Computed values

At the HSE level, B-type Y₂O₃ shows a theoretical band gap Eg of 5.62 eV. As measured, Y2O3 (cubic, Ia-3) has a band gap of 5.6 eV.

At the GGA-PBE level, tetragonal PrOs₂Si₂ (space group I4/mmm, tetragonal) (remark: 4f levels left out) shows a theoretical band gap Eg of 0.00 eV.

According to HSE, trigonal Hf(HPO₃)₂ (space group P3̄, trigonal) has a theoretical band gap Eg of 6.97 eV.

At the HSE level, tetragonal Li₄BN₂I (space group I4₁/amd, tetragonal) shows a theoretical band gap Eg of 3.56 eV.

According to r2SCAN+D4, monoclinic (C₂H₆O)(Cl₂) (space group C2/c, monoclinic) has a theoretical band gap Eg of 2.69 eV.

According to r²SCAN, tetragonal MgMnF₄ (space group I4₁md, tetragonal) has a theoretical band gap Eg of 3.40 eV.

According to HSE, orthorhombic CuN₂I (space group Pmn2₁, orthorhombic) has a theoretical band gap Eg of 3.15 eV.

According to r²SCAN, MgCr7Rh2 (space group P4/mmm) has a theoretical band gap Eg of 0.00 eV.

According to GGA-PBE, orthorhombic Sc₃ZrAl₂Si₄ (space group Amm2, orthorhombic) has a theoretical band gap Eg of 0.00 eV.

According to r2SCANh, AcCuOS (space group P4/nmm) has a theoretical band gap Eg of 2.72 eV.

According to HSE, hexagonal K₂NaSe₂Br (space group P6₃/mmc, hexagonal) has a theoretical band gap Eg of 2.20 eV.

At the r2SCANh level, monoclinic CuFeO(AsO₄) (space group C2/c, monoclinic) shows a theoretical band gap Eg of 2.74 eV.

According to r²SCAN, trigonal Li₂RuZn₃ (space group P3̄m1, trigonal) has a theoretical band gap Eg of 0.00 eV.

According to HSE06 with spin-orbit coupling, monoclinic Ba₂AsP₅ (space group Cm, monoclinic) has a theoretical band gap Eg of 0.26 eV.

At the GW (G0W0 from r2SCAN) level, orthorhombic Be₂BO₂(BO₃) (space group Ima2, orthorhombic) (start: r²SCAN) shows a theoretical band gap Eg of 8.96 eV.

According to r²SCAN, rhombohedral Na₂Mn₅Sb₄ (space group R3̄m, rhombohedral) has a theoretical band gap Eg of 0.27 eV.